Calculated properties

Q: What does r2SCAN+rVV10 give for RbSe₃SiTl in C2/m, monoclinic?
A: The calculated band gap is 2.15 eV.

Task: estimate the r²SCAN result for AlNSc₂ in C2/c, monoclinic.
Answer: calculated band gap 0.00 eV

Task: estimate the r2SCAN+rVV10 result for Br₂Yb in Pnnm, orthorhombic.
Answer: calculated band gap 0.98 eV

Task: estimate the HSE result for Fe₂Ge₂Th in I4/mmm, tetragonal.
Answer: calculated band gap 0.00 eV

Task: estimate the r²SCAN result for Au₂GeLaSi in I4mm, tetragonal.
Answer: calculated band gap 0.00 eV

Q: What does r²SCAN give for Ca3Pd4Sb2 in C2/m?
A: The calculated band gap is 0.00 eV.

Task: estimate the HSE result for NaInPo2 in I4/mcm.
Answer: calculated band gap 0.78 eV

Q: What does HSE give for C₁₈H₉F₄NO₂ in P1̄, triclinic?
A: The calculated band gap is 2.65 eV.

Task: estimate the HSE result for Ni3RhS6 in R3.
Answer: calculated band gap 0.00 eV

Task: estimate the HSE result for TlCuPaSe3 in Cmcm.
Answer: calculated band gap 2.18 eV

Q: What does HSE give for MgSnSr in Pnma, orthorhombic?
A: The calculated band gap is 0.00 eV.

Q: What does HSE give for F₅IRb₂ in P1̄, triclinic?
A: The calculated band gap is 4.71 eV.